Calculated properties

| Formula | Space group | Case | Theory | Remark | Result |
|---|---|---|---|---|---|
| La2Co3 | Cmce | (001) face, terminated by half a layer of Co, with La beneath | r²SCAN | - | site-projected magnetic moment of the outermost Co atoms 0.59 μB |
| BaCr2As2 | I4/mmm | (103) surface, ending in Cr over As | r²SCAN | - | site-projected magnetic moment of the outermost Cr atoms 3.38 μB |
| Ni3O4 | Fd-3m | (111) face, terminated by half a layer of Ni, with Ni and 4 O beneath | r²SCAN | - | site-projected magnetic moment of the outermost Ni atoms 1.35 μB |
| EuAl2Ge | Pnma | (100) surface, ending in Ge over EuAl | r²SCAN | - | site-projected magnetic moment of the outermost Eu atoms 6.89 μB |
| Gd2WO6 | P212121 | (120) face, terminated by half a layer of O, with half a layer of O and O beneath | r²SCAN | - | site-projected magnetic moment of the outermost Gd atoms 6.81 μB |
| Rb2RuO4 | Pnma | (001) face, Rb-terminated, with 2 O beneath | r²SCAN | - | site-projected magnetic moment of the outermost Ru atoms 0.80 μB |
| ScTi2 | Cmcm | (001) surface, ending in ScTi2 over ScTi2 | r²SCAN | - | site-projected magnetic moment of the outermost Ti atoms 0.98 μB |
| CuNiF6 | R-3 | (01-12) face, terminated by half a layer of F, with 2 F and CuNi beneath | r2SCAN+U | - | site-projected magnetic moment of the outermost Ni atoms 2.09 μB; site-projected magnetic moment of the outermost Cu atoms 1.11 μB |
| orthorhombic BiCrO3 | - | (001) face, terminated by 2 O, with O beneath | r2SCAN+U | - | site-projected magnetic moment of the outermost Cr atoms 2.27 μB |
| V2Te9 | C2/c | (010) face, terminated by 3 Te, with 2 Te beneath | r2SCAN+rVV10 | - | site-projected magnetic moment of the outermost V atoms 1.51 μB |
| SrRuF6 | P-1 | (01-1) face, F-terminated, with F, F and SrRu beneath | r²SCAN | - | site-projected magnetic moment of the outermost Ru atoms 1.13 μB |
| BaMnP2O7 | P-1 | (001) face, BaO-terminated, with PO2 beneath | r2SCAN+U | - | site-projected magnetic moment of the outermost Mn atoms 4.14 μB |
| Co | Fm-3m | (100) surface, ending in Co over Co | r²SCAN | - | site-projected magnetic moment of the outermost Co atoms 2.04 μB |
| TlCrTe2 | P-3m1 | (10-11) surface, ending in half a plane of Te over half a plane of Cr, half a plane of Te and Tl | r2SCAN+rVV10 | - | site-projected magnetic moment of the outermost Cr atoms 3.31 μB |
| NiS3O9 | Cc | (010) surface, ending in half a plane of Ni over O | r2SCAN+U | - | site-projected magnetic moment of the outermost Ni atoms 1.71 μB |
| BaDy2NiO5 | Immm | (011) surface, ending in half a plane of Ba over O | r2SCAN+U | 4f moments left out | site-projected magnetic moment of the outermost Ni atoms 1.59 μB |